DFT results

With HSE06, we obtain for the (11-20) ordered Cd0.4Zn0.6S0.6Se0.4 surface in R3m (8.0 Å thick layer) a theoretical direct band gap of 2.767 eV.

Calculations on the (1 0 0) UBiTe surface in P4/nmm (4.3 Å thick layer) with PBEsol yield an average nearest-neighbour interatomic distance of 3.044 angstrom, a slab thickness d between the centres of the outermost atoms of 3.722 angstrom and a minimum distance between any two atoms of 3.015 angstrom.

With r2SCAN, we obtain for the (1 1 0) copper molybdate surface in Cmcm (4.8 Å thick layer) a largest atomic spin magnetic moment of 0.675 μ_B.

Calculations on the (1 1 0) Y3Ru2Au surface in P4/mmm (9.6 Å thick layer) with HSE06 yield an electronic DOS in a window of about ±0.2 eV centered on the Fermi energy of 0.605 states/eV per atom.

Calculations on an isolated sheet of ZrMo2Se4Te2 in Cm (1-layer) with HSE06+D3(BJ) yield a theoretical band gap of 0.39 eV.

With r2SCAN+D3(BJ), we obtain for the (11-20) MgMoN2 surface in P6_3/mmc (7.2 Å thick layer) a γ_surf of 3.80 J m⁻².

Calculations on PdGaF6 in P-1 with PET-MAD-S 1.6 (machine-learned potential) yield a formation energy of -2.11 eV atom⁻¹.

Calculations on the (11-20) RbK2Bi surface in P-6m2 (6.2 Å thick layer) with HISS+SOC yield a theoretical band gap of 0.21 eV.

Calculations on a neutral vacant O site (site 1 of 4) in Mg2CuAs2O8 in P-1 (26-atom host supercell) with DD-r2SCANH yield a theoretical E_LUMO − E_HOMO of 4.909 eV, a total magnetization of the cell of 2 μ_B and a largest atomic spin magnetic moment of 0.790 μ_B.

With PBEsol, we obtain for LaYBi in P4/nmm a bulk elastic modulus of 56 GPa.

Calculations on As substituting for Cr in C15 TiCr2 (substitution level 1/16) with PBEsol (remark: doubtful: the average over energy may be far from the value at the Fermi level itself, and can even change the other way) yield an electronic DOS in a window of about ±0.4 eV centered on the Fermi energy of 0.775 states/eV per atom.

With r2SCAN, we obtain for a neutral Fe-on-Pt antisite in Fe2CoPt in I-4m2 (36-atom host supercell) a mean outward NN displacement Δr around the defect of -0.059 angstrom and a maximum host-atom displacement Δr_max of 0.248 angstrom.